Computed values

With TASK, we obtain for H at an O vacancy near the interface of SiO2 with relaxed Si0.25Ge0.75(001) (0.0 Å into the a-SiO2 from interface 1) (remark: one site in one model; the same calculation in HSE06 missed its lab check) a +1/-1 trap level above the Si0.25Ge0.75 valence band edge of 0.13 eV.